Calculated properties

Q: What does GGA-PBEsol give for the zirconium platinum germanide ZrPtGe [P6₃mc]?
A: The near-Fermi-level density of states (DOS, window half-width ≈ 0.2 eV) is 0.261 states/eV per atom, the polycrystalline shear modulus in the Voigt-Reuss-Hill approximation is 68.01 GPa, the Hill-averaged Young's modulus is 178.3 GPa, the elastic modulus C11 is 274.7 GPa, the elastic modulus C12 is 153.1 GPa and the elastic modulus C13 is 98.61 GPa.

Task: estimate the vdW-DF-C09 result for SrTi₂Pt₂ intermetallic [I4/mmm] (in the unit cell of SrZr₂Pt₂).
Answer: near-Fermi-level density of states (DOS, window half-width ≈ 0.2 eV) 0.793 states/eV per atom

Q: What does HSE03+SOC give for HfV₂Al₄ intermetallic [I4/mmm] (in the unit cell of HfV₂Ga₄)?
A: The near-Fermi-level density of states (DOS, window half-width ≈ 0.2 eV) is 0.315 states/eV per atom.

Q: What does SCAN+rVV10 give for NbVW intermetallic [I4mm]?
A: The near-Fermi-level density of states (DOS, window half-width ≈ 0.2 eV) is 1.013 states/eV per atom and the mean Fermi speed is 4.466 10⁵ m/s.

Q: What does r2SCAN+SOC give for the barium tin nitride BaSnN [P4₂/mmc]?
A: The near-Fermi-level density of states (DOS, window half-width ≈ 0.2 eV) is 0.511 states/eV per atom.

Q: What does LAK give for W₃NbC₂N₂ [Pmm2] (in the unit cell of Ta₃NbC₂N₂)?
A: The near-Fermi-level density of states (DOS, window half-width ≈ 0.2 eV) is 0.283 states/eV per atom.

Task: estimate the r2SCAN+D3(BJ) result for the vanadium sulfide VS₂ [R3m].
Answer: near-Fermi-level density of states (DOS, window half-width ≈ 0.2 eV) 0.239 states/eV per atom, mean Fermi speed 1.439 10⁵ m/s, spin polarisation of the electronic states near the Fermi level -72.62 % and maximum site-projected spin moment 0.956 μ_B

Task: estimate the r2SCAN+SOC result for Ca₃MgAg₂ intermetallic [P4/mmm].
Answer: near-Fermi-level density of states (DOS, window half-width ≈ 0.2 eV) 0.769 states/eV per atom

Q: What does optB86b-vdW give for MgZrCuAg intermetallic [F4̄3m]?
A: The near-Fermi-level density of states (DOS, window half-width ≈ 0.2 eV) is 0.494 states/eV per atom and the mean Fermi speed is 4.548 10⁵ m/s.

Q: What does HSE12s give for Ni3Sn-type Ti₃In?
A: The near-Fermi-level density of states (DOS, window half-width ≈ 0.2 eV) is 0.555 states/eV per atom.

Q: What does rMS-RPBEl give for MgTiAg₄ intermetallic [Cmmm]?
A: The near-Fermi-level density of states (DOS, window half-width ≈ 0.2 eV) is 0.437 states/eV per atom.

Q: What does DFT-LDA give for Ti₃S₄Te₂ [P3m1]?
A: The near-Fermi-level density of states (DOS, window half-width ≈ 0.2 eV) is 0.399 states/eV per atom.